Computed values

r2SCAN run on SrYCuS3 in Cmcm finished: volume = 21.8 Å3/atom
LDA run on YOBr in R-3m finished: volume = 19.5 Å3/atom